Simulation summary

1. R3m ZrCl2(0001) on F-43m GaAs(100): r2SCAN+rVV10 work per unit area to separate the interface into two free surfaces 0.25 J m-2, shortest interfacial contact distance 3.27 Å, interface dipole barrier -0.23 eV